Simulation summary

crystal, symmetry, method, E(VB) − E(VB−1) [eV]
C18H4F4N4S4, P-1, r2SCAN+rVV10, 1.26
NASICON-type Ti4Sn(PO4)6, -, DFT-r2SCAN, 0.37
LiSrAlF6 (lithium strontium aluminum fluoride), P-31c, DFT-r2SCAN, 0.00
erbium pyrogermanate (Er2Ge2O7), -, DFT-r2SCAN, 0.00
Ta12WO33 (tantalum tungsten oxide), C2, DFT-r2SCAN, 0.23
RaAc2PdO5 (radium actinium palladium oxide), P4/mbm, DFT-r2SCAN, 0.00
Ba3Sr3Sb2N2, P63/mmc, r2SCAN+rVV10, 0.14
H2 Li2 S1 Se1, Pm, DFT-r2SCAN, 0.35
RbNaCu2F8 (rubidium sodium copper fluoride), I-4, DFT-r2SCAN, 0.00
Li6AtBr5, C2/m, DFT-r2SCAN, 0.15
Au1 O4 P1, I-4, DFT-r2SCAN, 0.00
Br1 Mo1 Nd1 O4, P-1, DFT-r2SCAN, 0.53
AgAl5Se8 (silver aluminum selenide), C2, DFT-r2SCAN, 0.09
LuAlO3 (lutetium aluminum oxide), Pnma, DFT-r2SCAN, 0.00
C12H13N3O, P-1, r2SCAN+rVV10, 0.05
Ta2Pt3Se8 (tantalum platinum selenide), Pbam, DFT-r2SCAN, 0.00
As1 F5, P6_3/mmc, r2SCAN+rVV10, 0.00
chalcopyrite AgInS2, I-42d, DFT-r2SCAN, 0.11
C9H5AsS2, P2_1/c, r2SCAN+rVV10, 0.00
Ge2 Li3 Pa1 Se6, C2/m, DFT-r2SCAN, 0.44
Rb2U3ZrO12 (rubidium uranium zirconium oxide), R-3m, DFT-r2SCAN, 0.05
C11H9BrN4S, Pc, r2SCAN+rVV10, 0.00
Cl1 Cs1 F2 Tl2, P2_1/m, r2SCAN+rVV10, 0.22
RbCuTe (rubidium copper telluride), C2/m, r2SCAN+rVV10, 0.76
Al1 As1 S1 Zn1, R3m, DFT-r2SCAN, 0.00
F6 Si1 Sn1, Fm-3m, DFT-r2SCAN, 1.73
orthorhombic perovskite CaHfS3, -, DFT-r2SCAN, 0.05
F1 H1 Hg1 O1, P2_12_12_1, DFT-r2SCAN, 0.00
C19H16ClNO3, P2_1, r2SCAN+rVV10, 0.00
Zn2Ta2O7 (zinc tantalum oxide), C2/c, DFT-r2SCAN, 0.00
K2ThI6 (potassium thorium iodide), P-31m, r2SCAN+rVV10, 0.01
Ga3 Ge2 O14 Pb3 Sb1, P321, DFT-r2SCAN, 0.00